First-principles data

OFR2 predicts that AuZr3 (P4/mmm, #123) has a mean density of states in a window of roughly ±0.2 eV centred on EF of 0.755 states/eV per atom and a mean Fermi velocity ⟨vF⟩ of 2.929 10⁵ m/s. v2-sregTM gives Zn3CuS4 (P-43m) (+1% uniaxial strain along [111]) a mean density of states in a window of roughly ±0.2 eV centred on EF of 0.634 states/eV per atom. r2SCAN+rVV10 gives W2Ru (I4/mmm) a mean density of states in a window of roughly ±0.2 eV centred on EF of 1.024 states/eV per atom and a mean Fermi velocity ⟨vF⟩ of 4.429 10⁵ m/s. r2SCAN gives Cu3CaO4 (Cmmm, #65) (-1.5% [010] uniaxial strain) (remark: doubtful: the run may have ended in a false, metastable or unconverged electronic or spin state) a mean density of states in a window of roughly ±0.2 eV centred on EF of 0.378 states/eV per atom. LDA gives Sn2Co2Au (Pmma, #51) a mean density of states in a window of roughly ±0.2 eV centred on EF of 0.781 states/eV per atom and a largest on-site spin moment of 0.000 Bohr magnetons. HSE06 predicts that hcp La has a mean density of states in a window of roughly ±0.2 eV centred on EF of 1.508 states/eV per atom, a mean Fermi velocity ⟨vF⟩ of 3.251 10⁵ m/s, a shear modulus (VRH average) of 11.24 GPa, a modulus of elasticity (Hill average) of 29.38 GPa, an elastic modulus C11 of 42.06 GPa and an elastic modulus C12 of 14.66 GPa. In experiments on La (dhcp, P63/mmc), the shear modulus is 14.9 GPa and the Young's modulus is 38 GPa. LDA predicts that Zr3FeCu (Fmmm) has a mean density of states in a window of roughly ±0.2 eV centred on EF of 1.026 states/eV per atom. r2SCAN predicts that Ni4PdCo3 (C2/m, #12) (+2% biaxial strain in (100), no Poisson relaxation) has a mean density of states in a window of roughly ±0.2 eV centred on EF of 0.941 states/eV per atom, a spin polarization P close to the Fermi level of -71.57 % and a largest on-site spin moment of 1.986 Bohr magnetons. rSCAN predicts that TaMoTiC3 (P3m1, #156) (-1% [0001] uniaxial strain) has a mean density of states in a window of roughly ±0.2 eV centred on EF of 0.390 states/eV per atom. LDA gives SnHf2 (I4/mmm, #139) (+3% biaxial strain parallel to (001)) (remark: doubtful: the average over energy may be far from the value at the Fermi level itself, and can even change the other way) a mean density of states in a window of roughly ±0.2 eV centred on EF of 0.586 states/eV per atom. SCAN+rVV10 gives Hf3B2N (P-3m1, #164) (+2.4% [0001] uniaxial strain) a mean density of states in a window of roughly ±0.2 eV centred on EF of 0.321 states/eV per atom. LDA gives Ru5Mo (Cmmm, #65) a mean density of states in a window of roughly ±0.2 eV centred on EF of 1.057 states/eV per atom. PBEsol gives In4BN2As3 (R3m) a mean density of states in a window of roughly ±0.2 eV centred on EF of 0.175 states/eV per atom. r2SCAN predicts that CdPt2Sc (P4/mmm, #123) (pressurized to 10 GPa) has a mean density of states in a window of roughly ±0.2 eV centred on EF of 0.248 states/eV per atom and a mean Fermi velocity ⟨vF⟩ of 8.453 10⁵ m/s. PBEsol gives Bi3Ag2Au4 (C2/m, #12) a mean density of states in a window of roughly ±0.2 eV centred on EF of 0.379 states/eV per atom. r2SCAN gives VTaTi2N2 (P4mm, #99) (-1.5% biaxial strain parallel to (100)) a mean density of states in a window of roughly ±0.2 eV centred on EF of 0.439 states/eV per atom, an E_strain of 7.075 meV per atom and a mean in-plane stress (negative in compression) of -6.466 GPa. r2SCAN gives Hf5C4O (Immm, #71) a mean density of states in a window of roughly ±0.2 eV centred on EF of 0.171 states/eV per atom, a shear modulus (VRH average) of 184.5 GPa, a modulus of elasticity (Hill average) of 440.1 GPa, a Poisson's ratio (Voigt–Reuss–Hill average) of 0.193, a longitudinal sound speed in the polycrystalline material of 6.149 km/s and a vt (polycrystal) of 3.793 km/s. BLYP gives Pt3Fe2Mo (P4/mmm, #123) (-1.6% biaxial strain parallel to (001)) a mean density of states in a window of roughly ±0.2 eV centred on EF of 0.705 states/eV per atom, a spin polarization P close to the Fermi level of -8.71 % and a largest on-site spin moment of 2.825 Bohr magnetons. r2SCAN gives AlZn7Eu2 (P-4m2, #115) (under uniaxial strain of +2% in the [110] direction, other dimensions fixed) (remark: doubtful) a mean density of states in a window of roughly ±0.2 eV centred on EF of 0.944 states/eV per atom. r2SCAN+D3(BJ) predicts that NbPt2S4Te2 (C2/m) (on the lattice of VPt2S4Te2) has a mean density of states in a window of roughly ±0.2 eV centred on EF of 0.492 states/eV per atom. revTPSS predicts that PdPtSi2 (P4mm) (+0.5% uniaxial strain along [100]) has a mean density of states in a window of roughly ±0.2 eV centred on EF of 0.207 states/eV per atom and a mean Fermi velocity ⟨vF⟩ of 6.933 10⁵ m/s. r2SCAN predicts that Sc6Mg2O (Fm-3m, #225) (-1.5% biaxial strain parallel to (110)) has a mean density of states in a window of roughly ±0.2 eV centred on EF of 0.921 states/eV per atom, an E_strain of 4.479 meV per atom and a mean in-plane stress (negative in compression) of -2.377 GPa. LAK gives Zr3Ru2Pt (P4/mmm) (+1% biaxial strain in the (001) plane) a mean density of states in a window of roughly ±0.2 eV centred on EF of 0.631 states/eV per atom. LDA predicts that W2Au (C2/m) has a mean density of states in a window of roughly ±0.2 eV centred on EF of 0.705 states/eV per atom. r2SCAN gives In5Cu3Co2 (P3m1, #156) a mean density of states in a window of roughly ±0.2 eV centred on EF of 0.506 states/eV per atom, a spin polarization P close to the Fermi level of -32.30 % and a largest on-site spin moment of 1.604 Bohr magnetons. revTPSS predicts that TiNaS2 (P-3m1, #164) (pressurized to 5 GPa) has a mean density of states in a window of roughly ±0.2 eV centred on EF of 0.519 states/eV per atom and a mean Fermi velocity ⟨vF⟩ of 3.604 10⁵ m/s. HSEsol predicts that Sc2InTe (R-3m) has a mean density of states in a window of roughly ±0.2 eV centred on EF of 0.373 states/eV per atom, a mean Fermi velocity ⟨vF⟩ of 5.522 10⁵ m/s, a shear modulus (VRH average) of 31.66 GPa, a modulus of elasticity (Hill average) of 82.52 GPa, an elastic modulus C11 of 104.8 GPa and an elastic modulus C12 of 35.01 GPa. optB88-vdW gives CaBe2Ge2-type Pt2LaGe2 a mean density of states in a window of roughly ±0.2 eV centred on EF of 0.542 states/eV per atom. WC predicts that Hf2OCl5 (I4/mmm, #139) has a mean density of states in a window of roughly ±0.2 eV centred on EF of 0.298 states/eV per atom. r2SCAN predicts that Ru5Ir (Cmmm, #65) (-2% biaxial strain parallel to (001)) has a mean density of states in a window of roughly ±0.2 eV centred on EF of 0.946 states/eV per atom, an E_strain of 21.53 meV per atom and a mean in-plane stress (negative in compression) of -12.43 GPa. HSE06 predicts that Cu3Pt2Co (Pmmm, #47) has a mean density of states in a window of roughly ±0.2 eV centred on EF of 0.270 states/eV per atom, a spin polarization P close to the Fermi level of -13.15 % and a largest on-site spin moment of 2.394 Bohr magnetons. HSE06 predicts that Sn3Ti3Ta2Zr (Amm2, #38) (cell parameters taken from Hf2ZrTi3Sn3) has a mean density of states in a window of roughly ±0.2 eV centred on EF of 0.365 states/eV per atom.